Simulation summary

Task: estimate the ωB97M-V/C-PCM//B3LYP-D4 with no outer waters result for the aqueous equilibrium [Co(H2O)6]³⁺ + SO4²⁻ ⇌ [Co(SO4)(H2O)5]⁺ + H2O (ligand, in any protonation state: sulfate) (remark: the same calculation in ωB97M-V/SMD missed its lab check).
Answer: log10 of the binding constant at 25 °C 33.9

Q: What does ωB97M-V/SMD//B3LYP-D4 with 12 explicit outer waters give for the aqueous equilibrium [Mn(H2O)6]²⁺ + C6H4N3⁻ ⇌ [Mn(C6H4N3)(H2O)5]⁺ + H2O (ligand, in any protonation state: benzotriazole) (remark: this method missed its lab check; the method's mean absolute error on like measurements is 1.8 log units)?
A: The log10 of the binding constant at 25 °C is 1.6 and the standard Gibbs energy of reaction at 25 °C is -9.1 kJ/mol.

Q: What does r2SCAN-D4/SMD//B3LYP-D4 with 12 explicit outer waters give for [Fe(H2O)6]³⁺(aq) + C2H8N2(aq) ⇌ [Fe(C2H9N2)(OH)(H2O)4]³⁺(aq) + H2O (ligand, in any protonation state: ethylenediamine) (remark: the same calculation in ωB97M-V/SMD missed its lab check; the method's mean absolute error on like measurements is 1.9 log units; a structure keeps a stray imaginary mode)?
A: The log10 of the binding constant at 25 °C is 10.0.

Task: estimate the LC-ωPBE-D3(BJ)/SMD//B3LYP-D4 with no outer waters result for the complexation equilibrium [ZnCl3(H2O)]⁻(aq) + Cl⁻(aq) ⇌ [ZnCl4]²⁻(aq) + H2O (remark: the same calculation in ωB97M-V/SMD missed its lab check; the method's mean absolute error on like measurements is 8.8 log units).
Answer: log10 of the binding constant at 25 °C 5.4

Q: What does ωB97M-V/SMD//B3LYP-D4 with 12 explicit outer waters plus a DLPNO-CCSD(T) correction found without them give for [Au(NH3)(H2O)3]³⁺(aq) + NH3(aq) ⇌ [Au(NH3)2(H2O)2]³⁺(aq) + H2O (remark: the same calculation in ωB97M-V/SMD missed its lab check; the method's mean absolute error on like measurements is 2.3 log units; a structure keeps a stray imaginary mode)?
A: The log10 of the binding constant at 25 °C is 13.7.

Q: What does r2SCAN-D4/SMD//B3LYP-D4 with no outer waters give for the aqueous equilibrium [Ag(H2O)5]⁺ + C2O4²⁻ ⇌ [Ag(C2O4)(H2O)2]⁻ + 3 H2O (ligand, in any protonation state: oxalate) (remark: the same calculation in ωB97M-V/SMD missed its lab check; the method's mean absolute error on like measurements is 8.8 log units; a structure keeps a stray imaginary mode)?
A: The log10 of the binding constant at 25 °C is 7.5.

Task: estimate the PBE0-D3(BJ)/SMD//B3LYP-D4 with 12 explicit outer waters result for the aqueous-phase conversion of [In(H2O)6]³⁺ to [In(C5H7O2)(H2O)4]²⁺ by uptake of C5H7O2⁻ and loss of 2 H2O (ligand, in any protonation state: acetylacetonate) (remark: the same calculation in ωB97M-V/SMD missed its lab check; the method's mean absolute error on like measurements is 2.2 log units).
Answer: log10 of the binding constant at 25 °C 12.5

Task: estimate the DLPNO-CCSD(T)/CBS//B3LYP-D4 plus ωB97M-V/SMD solvation with no outer waters result for the formation of the neutral complex [Zn(C4H5NO4)(H2O)3] from [Zn(H2O)6]²⁺ and C4H5NO4²⁻ with release of 3 H2O in aqueous solution (ligand, in any protonation state: L-aspartate) (remark: the same calculation in ωB97M-V/SMD missed its lab check; the method's mean absolute error on like measurements is 9.5 log units).
Answer: log10 of the binding constant at 25 °C 20.7

Q: What does PBE0-D3(BJ)/SMD//B3LYP-D4 with 12 explicit outer waters give for SO3²⁻ binding to [Fe(H2O)6]³⁺ in water to give [Fe(SO3)(H2O)5]⁺ with release of H2O (ligand, in any protonation state: sulfite) (remark: the same calculation in ωB97M-V/SMD missed its lab check; the method's mean absolute error on like measurements is 2.2 log units)?
A: The log10 of the binding constant at 25 °C is 11.6.

Task: estimate the LC-ωPBE-D3(BJ)/SMD//B3LYP-D4 with no outer waters result for the formation of [Cd(H2PO4)(H2O)5]⁺ from [Cd(H2O)7]²⁺ and H2PO4⁻ with release of 2 H2O in aqueous solution (ligand, in any protonation state: phosphate) (remark: the same calculation in ωB97M-V/SMD missed its lab check; the method's mean absolute error on like measurements is 8.8 log units).
Answer: log10 of the binding constant at 25 °C 6.3

Q: What does ωB97M-V/SMD//B3LYP-D4 with 12 explicit outer waters plus a DLPNO-CCSD(T) correction found without them give for the binding of Cl⁻ to [Pt(H2O)4]²⁺ in aqueous solution to form [PtCl(H2O)3]⁺ and H2O (remark: the same calculation in ωB97M-V/SMD missed its lab check; the method's mean absolute error on like measurements is 2.3 log units)?
A: The log10 of the binding constant at 25 °C is 8.1.

Q: What does ωB97M-V/C-PCM//B3LYP-D4 with no outer waters give for the aqueous equilibrium [Fe(CN)5(H2O)]³⁻ + CN⁻ ⇌ [Fe(CN)6]⁴⁻ + H2O (ligand, in any protonation state: cyanide) (remark: the same calculation in ωB97M-V/SMD missed its lab check; a species may have a lower form)?
A: The log10 of the binding constant at 25 °C is 6.4.

Task: estimate the ωB97M-V/C-PCM//B3LYP-D4 with no outer waters result for the aqueous complexation of [Pd(H2O)4]²⁺ by C2H8N2 yielding [Pd(C2H8N2)(H2O)2]²⁺ + 2 H2O (ligand, in any protonation state: ethylenediamine) (remark: the same calculation in ωB97M-V/SMD missed its lab check).
Answer: log10 of the binding constant at 25 °C 36.9

Task: estimate the ωB97M-V/SMD//B3LYP-D4 with 12 explicit outer waters result for the complexation equilibrium [InCl4(H2O)2]⁻(aq) + Cl⁻(aq) ⇌ [InCl5(H2O)]²⁻(aq) + H2O (remark: this method missed its lab check; the method's mean absolute error on like measurements is 1.8 log units).
Answer: log10 of the binding constant at 25 °C -5.8 and standard Gibbs energy of reaction at 25 °C 33.3 kJ/mol

Q: What does ωB97M-V/SMD//B3LYP-D4 with 12 explicit outer waters give for the formation of [Ni(C9H6NO)(H2O)4]⁺ from [Ni(H2O)6]²⁺ and C9H6NO⁻ with release of 2 H2O in aqueous solution (ligand, in any protonation state: 8-hydroxyquinolinate) (remark: this method missed its lab check; the method's mean absolute error on like measurements is 1.8 log units)?
A: The log10 of the binding constant at 25 °C is 13.3 and the standard Gibbs energy of reaction at 25 °C is -75.9 kJ/mol.

Task: estimate the LC-ωPBE-D3(BJ)/SMD//B3LYP-D4 with no outer waters result for the aqueous equilibrium [Ru(H2O)6]³⁺ + C6H12NO4⁻ ⇌ [Ru(C6H12NO4)(H2O)2]²⁺ + 4 H2O (ligand, in any protonation state: bicinate) (remark: the same calculation in ωB97M-V/SMD missed its lab check; the method's mean absolute error on like measurements is 8.8 log units).
Answer: log10 of the binding constant at 25 °C 34.1